First-principles data

compound; system; functional; remark; result
BH2 adsorbed on Mo(110) precovered with 8.0 O per nm²; 1.12 nm² cell; rev-vdW-DF2; -; "net charge of the adsorbed species by Bader analysis -0.55 e; ΔΦ (after minus before adsorption) 0.03 eV; highest adsorbate normal-mode frequency (harmonic approximation) 2457 1/cm"
CH₂CC on the Si-terminated (111) surface of NiSi₂; -; rev-vdW-DF2; -; "net charge of the adsorbed species by Bader analysis -1.32 e; work-function difference between the surface with and without the adsorbate, one adsorbate per 1.15 nm² -0.01 eV; highest adsorbate normal-mode frequency (harmonic approximation) 2994 1/cm"
CpH adsorbed on bare CoSi2(111), ending in a Si-Co-Si trilayer; 0.91 intact molecules per nm²; r²SCAN+rVV10; -; "net charge of the adsorbed species by Bader partitioning -1.23 e; change in surface work function due to the adsorbate -0.91 eV"
trimethyl(pyrrolidino)silane adsorbed on bare θ-TaN(0001), ending in Ta; 1.12 intact molecules per nm²; r²SCAN+rVV10; "the surface is metastable, as it has a lower form; at best metastable, as a reacted form is lower in r2SCAN+rVV10"; "net charge of the adsorbed species by Bader partitioning -0.22 e; change in surface work function due to the adsorbate -1.99 eV"
SiCl₂_ad on the mixed Ni–Si termination of NiSi(111) already covered by Si adatoms at an areal density of 13.0 nm⁻²; cell cross-section 1.16 nm^2; rev-vdW-DF2; -; "net charge of the adsorbed species by Bader analysis -0.20 e; ΔΦ (after minus before adsorption) 0.35 eV; highest adsorbate normal-mode frequency (harmonic approximation) 499 1/cm"
GaEt3 adsorbed on amorphous SiO2 with 4.1 OH per nm²; 0.69 intact molecules per nm²; r²SCAN+rVV10; "one small patch, and a learned potential made the glass; the surface is metastable, as it has a lower form"; "net charge of the adsorbed species by Bader partitioning -0.01 e; vacuum level shift ΔE_vac due to adsorption 0.38 eV"
adsorbed BF on Ir(111); -; rev-vdW-DF2; -; "net charge of the adsorbed species by Bader analysis 0.25 e; work-function difference between the surface with and without the adsorbate, one adsorbate per 1.03 nm² 0.18 eV; highest adsorbate normal-mode frequency (harmonic approximation) 1269 1/cm"
CH₂CNCH₂ on the Al-terminated (100) surface of RuAl; -; rev-vdW-DF2; -; "net charge of the adsorbed species by Bader analysis -2.31 e; work-function difference between the surface with and without the adsorbate, one adsorbate per 1.07 nm² 0.44 eV; highest adsorbate normal-mode frequency (harmonic approximation) 3039 1/cm"